a free-standing (111) film of 5 cation layers cut from polar orthorhombic (Pca21) ZrO2, polar axis c, with 2 H2O taken up on each face per 46 Å² cell; r²SCAN+rVV10 (remark: not checked against measurements; it may have no barrier to the lower form; only metastable); mean bond length of OH bound to 2 cations (at the polarization's negative face) 2.14 Å; mean Bader charge of OH bound to 2 cations (at the polarization's negative face) -0.69 e